{"compound": "reaction [In(C3H3O4)(H2O)5]²⁺ ⇌ [In(C3H2O4)(H2O)4]⁺ + H2O + H⁺ in aqueous solution", "system": "ligand, in any protonation state: malonate", "method": "PBE0-D3(BJ)/SMD//B3LYP-D4 with 12 explicit outer waters", "remark": "the same calculation in ωB97M-V/SMD missed its lab check; the method's mean absolute error on like measurements is 2.2 log units", "pKa at 25 °C": -0.8}
{"compound": "aqueous-phase conversion of [Hf(OH)5(H2O)]⁻ to [Hf(OH)6]²⁻ with release of H⁺", "method": "ωB97M-V/SMD//B3LYP-D4 with 12 explicit outer waters plus a DLPNO-CCSD(T) correction found without them", "remark": "the same calculation in ωB97M-V/SMD missed its lab check; the method's mean absolute error on like measurements is 1.9 log units; a structure keeps a stray imaginary mode", "pKa at 25 °C": 9.9}
{"compound": "aqueous-phase conversion of [Fe(C2H7O7P2)(OH)(H2O)4]⁺ to [Fe(C2H6O7P2)(OH)(H2O)3] with release of H2O and H⁺", "system": "ligand, in any protonation state: 1-hydroxyethane-1,1-diphosphonate", "method": "r²SCAN-D4/SMD//B3LYP-D4 with no outer waters and a literature proton hydration energy", "remark": "the same calculation in ωB97M-V/SMD missed its lab check; the method's mean absolute error on like measurements is 4.0 log units", "pKa at 25 °C": -2.2}
{"compound": "protolytic equilibrium [Mo(OH)4(H2O)2] ⇌ [Mo(OH)5(H2O)]⁻ + H⁺ in aqueous medium", "method": "ωB97M-V/C-PCM//B3LYP-D4 with no outer waters and a literature proton hydration energy", "remark": "the same calculation in ωB97M-V/SMD missed its lab check", "pKa at 25 °C": 8.6}
{"compound": "aqueous-phase conversion of [Al(C4H4O6)(H2O)4]⁺ to [Al(C4H3O6)(H2O)3] with release of H2O and H⁺", "system": "ligand, in any protonation state: L-tartrate", "method": "r²SCAN-D4/SMD//B3LYP-D4 with no outer waters and a literature proton hydration energy", "remark": "the same calculation in ωB97M-V/SMD missed its lab check; the method's mean absolute error on like measurements is 4.0 log units", "pKa at 25 °C": 1.0}
{"compound": "aqueous-phase conversion of [In(C4H4O6)(H2O)4]⁺ to [In(C4H4O6)(OH)(H2O)2] with release of H2O and H⁺", "system": "ligand, in any protonation state: L-tartrate", "method": "ωB97M-V/SMD//B3LYP-D4 with 12 explicit outer waters", "remark": "this method missed its lab check; the method's mean absolute error on like measurements is 1.6 log units", "pKa at 25 °C": 2.5, "standard Gibbs energy of reaction at 25 °C [kJ/mol]": 14.0}
{"compound": "addition of H2O to [Si(C6H4O2)2(OH)]⁻ with loss of H⁺ to form [Si(C6H4O2)2(OH)2]²⁻ in aqueous media", "system": "ligand, in any protonation state: catecholate", "method": "r²SCAN-D4/SMD//B3LYP-D4 with 12 explicit outer waters", "remark": "the same calculation in ωB97M-V/SMD missed its lab check; the method's mean absolute error on like measurements is 2.6 log units", "pKa at 25 °C": 4.3}
{"compound": "protolytic equilibrium [Zn(C2H6O7P2)(H2O)4] ⇌ [Zn(C2H5O7P2)(H2O)4]⁻ + H⁺ in aqueous medium", "system": "ligand, in any protonation state: 1-hydroxyethane-1,1-diphosphonate", "method": "PBE0-D3(BJ)/SMD//B3LYP-D4 with 12 explicit outer waters", "remark": "the same calculation in ωB97M-V/SMD missed its lab check; the method's mean absolute error on like measurements is 2.2 log units", "pKa at 25 °C": -0.7}
{"compound": "ionization of aqueous CH2O2 to CHO2⁻ and H⁺", "system": "ligand, in any protonation state: formate", "method": "LC-ωPBE-D3(BJ)/SMD//B3LYP-D4 with no outer waters and a literature proton hydration energy", "remark": "the same calculation in ωB97M-V/SMD missed its lab check; the method's mean absolute error on like measurements is 3.8 log units", "pKa at 25 °C": 6.8}
{"compound": "reaction [Sn(C3H4N2)(H2O)3]²⁺ ⇌ [Sn(C3H4N2)(OH)(H2O)]⁺ + H2O + H⁺ in aqueous solution", "system": "ligand, in any protonation state: imidazole", "method": "PBE0-D3(BJ)/SMD//B3LYP-D4 with no outer waters and a literature proton hydration energy", "remark": "the same calculation in ωB97M-V/SMD missed its lab check; the method's mean absolute error on like measurements is 4.1 log units", "pKa at 25 °C": 1.3}
{"compound": "ionization of aqueous H2S to HS⁻ and H⁺", "system": "ligand, in any protonation state: sulfide", "method": "LC-ωPBE-D3(BJ)/SMD//B3LYP-D4 with no outer waters and a literature proton hydration energy", "remark": "the same calculation in ωB97M-V/SMD missed its lab check; the method's mean absolute error on like measurements is 3.8 log units", "pKa at 25 °C": 16.5}
{"compound": "reaction [Cu(NH3)2(H2O)4]²⁺ ⇌ [Cu(NH3)2(OH)(H2O)2]⁺ + H2O + H⁺ in aqueous solution", "method": "r²SCAN-D4/SMD//B3LYP-D4 with no outer waters and a literature proton hydration energy", "remark": "the same calculation in ωB97M-V/SMD missed its lab check; the method's mean absolute error on like measurements is 4.0 log units", "pKa at 25 °C": 6.5}
{"compound": "protolytic equilibrium [Ni(SO4)(H2O)5] ⇌ [Ni(SO4)(OH)(H2O)4]⁻ + H⁺ in aqueous medium", "system": "ligand, in any protonation state: sulfate", "method": "ωB97M-V/C-PCM//B3LYP-D4 with no outer waters and a literature proton hydration energy", "remark": "the same calculation in ωB97M-V/SMD missed its lab check", "pKa at 25 °C": 12.3}
{"compound": "proton dissociation step [La(H2PO4)(H2O)8]^2+ <=> [La(HPO4)(H2O)8]^+ + H^+ in water", "system": "ligand, in any protonation state: phosphate", "method": "ωB97M-V/C-PCM//B3LYP-D4 with no outer waters and a literature proton hydration energy", "remark": "the same calculation in ωB97M-V/SMD missed its lab check", "pKa at 25 °C": 3.9}
{"compound": "aqueous-phase deprotonation [Fe(C3H4N2)(H2O)5]³⁺ → [Fe(C3H4N2)(OH)(H2O)4]²⁺ + H⁺", "system": "ligand, in any protonation state: imidazole", "method": "ωB97M-V/C-PCM//B3LYP-D4 with no outer waters and a literature proton hydration energy", "remark": "the same calculation in ωB97M-V/SMD missed its lab check", "pKa at 25 °C": -13.4}
{"compound": "the aqueous equilibrium [PdCl(H2O)3]⁺ ⇌ [PdCl(OH)(H2O)2] + H⁺", "method": "ωB97M-V/SMD//B3LYP-D4 with 12 explicit outer waters", "remark": "this method missed its lab check; the method's mean absolute error on like measurements is 1.6 log units", "pKa at 25 °C": 4.7, "standard Gibbs energy of reaction at 25 °C [kJ/mol]": 26.7}
{"compound": "aqueous deprotonation reaction [NiCl(H2O)5]⁺ → [NiCl(OH)(H2O)4] + H⁺", "method": "ωB97M-V/SMD//B3LYP-D4 with no outer waters and a literature proton hydration energy", "remark": "this method missed its lab check; the method's mean absolute error on like measurements is 4.1 log units", "pKa at 25 °C": 11.0, "standard Gibbs energy of reaction at 25 °C [kJ/mol]": 62.8}
{"compound": "aqueous-phase deprotonation [Ga(NH3)2(H2O)4]³⁺ → [Ga(NH3)2(OH)(H2O)3]²⁺ + H⁺", "method": "LC-ωPBE-D3(BJ)/SMD//B3LYP-D4 with no outer waters and a literature proton hydration energy", "remark": "the same calculation in ωB97M-V/SMD missed its lab check; the method's mean absolute error on like measurements is 4.1 log units", "pKa at 25 °C": 0.0}
{"compound": "the aqueous equilibrium [Fe(H2O)6]³⁺ ⇌ [Fe(OH)(H2O)5]²⁺ + H⁺", "method": "ωB97M-V/SMD//B3LYP-D4 with no outer waters and a literature proton hydration energy", "remark": "this method missed its lab check; the method's mean absolute error on like measurements is 4.1 log units", "pKa at 25 °C": -8.8, "standard Gibbs energy of reaction at 25 °C [kJ/mol]": -50.5}
{"compound": "aqueous deprotonation reaction [Mn(H2PO4)(H2O)5]⁺ → [Mn(HPO4)(H2O)5] + H⁺", "system": "ligand, in any protonation state: phosphate", "method": "r²SCAN-D4/SMD//B3LYP-D4 with no outer waters and a literature proton hydration energy", "remark": "the same calculation in ωB97M-V/SMD missed its lab check; the method's mean absolute error on like measurements is 4.0 log units", "pKa at 25 °C": 5.6}
{"compound": "conversion of aqueous [Zr(OH)2(H2O)6]²⁺ to [Zr(OH)3(H2O)3]⁺ and H⁺ accompanied by loss of 2 H2O molecules", "method": "ωB97M-V/SMD//B3LYP-D4 with 12 explicit outer waters plus a DLPNO-CCSD(T) correction found without them", "remark": "the same calculation in ωB97M-V/SMD missed its lab check; the method's mean absolute error on like measurements is 1.9 log units", "pKa at 25 °C": 3.3}
{"compound": "aqueous-phase conversion of [CuO(H2O)4]⁺ to [Cu(OH)3(H2O)] with release of H2O and H⁺", "method": "PBE0-D3(BJ)/SMD//B3LYP-D4 with no outer waters and a literature proton hydration energy", "remark": "the same calculation in ωB97M-V/SMD missed its lab check; the method's mean absolute error on like measurements is 4.1 log units", "pKa at 25 °C": 2.3}
{"compound": "proton dissociation step [Mg(NH2OH)(H2O)5]^2+ <=> [Mg(NH2OH)(OH)(H2O)4]^+ + H^+ in water", "system": "ligand, in any protonation state: hydroxylamine", "method": "r²SCAN-D4/SMD//B3LYP-D4 with 12 explicit outer waters", "remark": "the same calculation in ωB97M-V/SMD missed its lab check; the method's mean absolute error on like measurements is 2.6 log units", "pKa at 25 °C": 6.0}
{"compound": "the aqueous equilibrium [Cu(H2O)6]²⁺ ⇌ [Cu(OH)(H2O)5]⁺ + H⁺", "method": "PBE0-D3(BJ)/SMD//B3LYP-D4 with 12 explicit outer waters", "remark": "the same calculation in ωB97M-V/SMD missed its lab check; the method's mean absolute error on like measurements is 2.2 log units", "pKa at 25 °C": 2.9}